Computed values

| compound | symmetry | system | method | remark | result |
|---|---|---|---|---|---|
| Si0.5Ge0.5(100)-(2×1) slab with every dimer atom bonded to a single H | - | etch step (*Ge)2GeF2 + HF(g) + H2O(g) → (*Ge)GeF3 + *GeH + H2O(g) (HF breaking the Ge-Ge back bond, with H2O as the proton's relay; once the site has reacted with 1 HF), surface area of 1.22 nm² per cell | r2SCAN+rVV10 | not checked against measurements; one random arrangement of the alloy | initial-state coadsorption energy E_coads for both molecules (negative values indicate binding) -1.06 eV; overall reaction energy, separated reactants to separated products -0.13 eV; reaction energy from the separated reactants to the adsorbed products, before desorption -0.52 eV; energy of the desorbed gaseous product relative to its adsorbed state 0.39 eV |
| third transition state in the aqueous cleavage of the B-O bond of B(OH)2-OSi(OH)3 (a cluster model of borosilicate glass) by water (helped by H3PO4) | - | 3 further explicit waters, etchant at 1 mol/L, associative path; at this point: B-O breaks | ωB97M-V/SMD//B3LYP-D4 | - | Wiberg bond index of the B–O bond to the leaving group 0.36; charge of the central B in Knizia's intrinsic atomic orbital scheme 0.92 e; IAO partial charge of the leaving oxygen atom -0.82 e |
| pseudomorphic Co on Pt(100) | - | 2 monolayers | r2SCAN+rVV10 | the program warned about an electronic state | vacuum level relative to the Fermi level 4.05 eV; d_min between first-ML atoms and substrate Pt 2.63 angstrom; q_Bader per atom (first layer) 0.24 e; magnitude of the Hirshfeld spin moment per top-layer atom 2.10 Bohr magnetons; d-band center of the topmost atomic layer (EF = 0) -1.87 eV |
| fcc Rh(111) / ~15 Å melt-quenched TaN / fcc Rh(111) junction | - | lowest-energy sample out of 3 small ones, listed bottom-up, close-packed directions aligned, the two leads aligned | r2SCAN + Landauer transport | this method missed its lab check on sharp joins of pure metals; a learned potential made the glass; it has moments that may be an artifact | RA product 8.50 fΩ m²; mean reflection coefficient for electrons 95.0 %; Landauer G/A 0.1117 ×10¹⁵ S/m² |
| gas-phase dissociative electron attachment e⁻ + TiCpMe3 → TiMe3 + Cp⁻ | - | - | B2GP-PLYP-D3(BJ)//ωB97X-D3(BJ) | not checked against measurements | thermochemical threshold at 0 K 2.19 eV |
| amorphous Ga-Zn oxide (Ga:Zn = 1:5) | - | O vacancy (charge +1; the missing O was bonded to 1 Ga and 2 Zn; nearest metals Ga at 1.8 Å, Zn at 1.9 Å, Zn at 2.0 Å, Zn at 3.2 Å and Ga at 3.2 Å) | HSE06 | not checked against measurements; a learned potential made the glass | energy relative to the average of the states with one more and one fewer electron (positive means this form is never stable) 0.36 eV |
| Et2O adsorbed on bare Cu(111) | - | molecular adsorption, coverage 1.14 nm⁻² | rev-vdW-DF2 | the same calculation in r2SCAN+rVV10 missed its lab check | adsorption energy, negative when adsorption is favourable -0.52 eV |
| cubic C | Fd-3m, #227 | intrinsic stacking fault (ISF) on (111), free-electron density of 10×10²⁰ /cm³ | HSE06 on r2SCAN geometries | not checked against measurements | fault energy per unit area 359 mJ/m² |
| zinc-blende GaAs | F-43m, #216 | Sn incorporated on the Ga sublattice (Sn_Ga), net charge +1 per defect, number density 1 x 10^20/cm^3, scattering by free charge carriers excluded | r2SCAN + T-matrix and Boltzmann transport | this method missed its lab check on dopants that give free carriers; the defect's scattering is probably a little low | phonon thermal conductivity at 300 K with defect-induced force-constant changes but no mass difference 40.5 W/(m K) |
| amorphous In2O3 | - | O atom (bonded to 4 In; 2.33 Å from the defect) at an O vacancy holding two H (charge +2; as one H on metal and a hydroxyl; the missing O was bonded to 4 In; nearest metals In at 2.0 Å, In at 2.3 Å, In at 2.4 Å, In at 3.0 Å and In at 3.7 Å) | HSE06 on r2SCAN geometries | such values missed their lab check; a learned potential made the glass | NQCC C_Q for ¹⁷O 4.99 MHz |
| Zn in place of Li at the 180° domain wall on (11-20) in R3c LiNbO3 | - | the Y wall, charge +1, defect at (0.25, 0.25, 0.25) of the non-polar parent's rhombohedral cell, one defect per 82 Å² of wall | LDA on r2SCAN+rVV10 geometries | not checked against measurements | DW migration barrier, defect-free, same wall area 0.141 eV |
| SiH2Br2* → SiH2Br* + Br* on the Si-terminated (10-11) surface of hexagonal MoSi2 | - | - | RPBE//rev-vdW-DF2 | the saddle is mainly another motion than the bond's breaking; further bonds break past the saddle | apparent activation barrier, referenced to the gas-phase reactant 0.50 eV |
| hydrogenated a-C containing 36 atom % H (C96H54 supercell) | - | one CO2 molecule, at the diffusion bottleneck of one model cell, within a ring of 21 carbon atoms, centred 1.52 Å from the nearest atom of the undistorted glass, with a closest contact of 1.83 Å between O and H | rev-vdW-DF2 on r2SCAN+rVV10 geometries | not checked against measurements; the glass is a bond-switching model; for the intact gas, which may also react with the glass | percolation barrier for permeation through the glass, measured from the free gas 2.16 eV; Ea for diffusion (highest transition state on the easiest route through the glass vs. the most stable site) 1.96 eV |
| a-InGaZnO (In:Ga:Zn = 5:1:6) | - | Zn atom (bonded to 4 O; to 5 O without the defect; 1.90 Å from the defect) at an O vacancy (charge 0; the missing O was bonded to 1 In, 1 Ga and 2 Zn; nearest metals Ga at 1.7 Å, In at 1.8 Å, Zn at 1.9 Å, Zn at 2.8 Å and Zn at 2.9 Å) | LAK on r2SCAN geometries | such values missed their lab check; a learned potential made the glass | ⁶⁷Zn quadrupole coupling C_Q (eQV_zz/h) -12.5 MHz |
| wurtzite AlN | - | Gd incorporated on the Al sublattice (Gd_Al) | r2SCAN with HSE06 band edges + a polaron self-interaction correction | such peaks were too low in GaN | Eem (radiative e⁻ capture, initial charge +1) 4.36 eV |
| an isolated pair of neutral Cl and Ti atoms | - | lowest electronic state found, relative to the separate atoms | scalar-relativistic r2SCAN | not checked against measurements | E_int at R = 0.2 Å 7288.9 eV; E_int at R = 0.25 Å 4690.4 eV; E_int at R = 0.3 Å 3109.6 eV; E_int at R = 0.35 Å 2121.6 eV; E_int at R = 0.4 Å 1502.9 eV; E_int at R = 0.45 Å 1099.3 eV |